DFT results

formula  space group  functional  bulk modulus B [GPa]
PtPb  P63/mmc  MACE-MPA-0 (machine-learned potential)  81